First-principles data

PET-OMat-S (machine-learned potential) predicts that orthorhombic Cd4S4TeZn (Imm2) has a lowest optical-branch frequency at the BZ center (negative for an imaginary mode) of 26.40 cm-1.